First-principles data

Within SCAN, In substituting for Al in γ-TiAl in P4/mmm (1 in 16) is found to have an electronic DOS in a window of about ±0.4 eV centered on the Fermi energy of 0.785 states/eV per atom.